DFT results

The Ca-Ge pair (CaY–GeY) in cubic Y2O3 in Ia-3, no. 206 (charge +1, spin 1/2, on the Y site with 6 O at a mean 2.28 Å and the Y site with 6 O at a mean 2.28 Å, about C1 symmetry, nucleus: Ca with 6 O at 2.32 to 2.60 Å, part of the defect, 2.38 Å from the atom with the most spin) was studied in PBEsol on HSE06 geometries (remark: the isotropic part lacks core polarization), where its a_iso for calcium-43 equals 2.31 MHz and its anisotropic ⁴³Ca hyperfine constant b (A∥ = a + 2b) equals -0.10 MHz.
The Ca-S pair (CaHf–SO) in monoclinic HfO2 (charge +1, spin 1/2, on the O site with 3 Hf at a mean 2.08 Å, about C1 symmetry, nucleus: Ca with 6 O at 2.15 to 2.42 Å and 1 S at 2.68 Å, part of the defect, 2.68 Å from the atom with the most spin) was studied in r2SCAN on HSE06 geometries (remark: this charge is never the stable one; the isotropic part lacks core polarization), where its a_iso for calcium-43 equals -0.61 MHz and its anisotropic ⁴³Ca hyperfine constant b (A∥ = a + 2b) equals -0.94 MHz.
Within PBEsol on HSE06 geometries, Ca on Ga's site next to Cl on O's site in beta-Ga2O3 in C2/m (charge +2, spin 1, on the Ga site with 4 O at a mean 1.84 Å and the O site with 3 Ga at a mean 1.91 Å, about C1 symmetry, nucleus: Ca with 6 O at 2.11 to 2.58 Å and 1 Cl at 2.60 Å, part of the defect, 2.18 Å from the atom with the most spin) (remark: the isotropic part lacks core polarization) is found to have an a_iso for calcium-43 of -2.57 MHz and an anisotropic ⁴³Ca hyperfine constant b (A∥ = a + 2b) of -1.78 MHz.
A Ca interstitial (Ca_i) in Si (charge 0, spin 1, about C3v symmetry, nucleus: Ca with 10 Si at 2.56 to 2.82 Å, part of the defect and with the most spin) was studied in DD-PBE0 on HSE06 geometries (remark: probably depends on the cell's size; the isotropic part lacks core polarization), where its a_iso for calcium-43 equals -0.15 MHz and its anisotropic ⁴³Ca hyperfine constant b (A∥ = a + 2b) equals 0.17 MHz.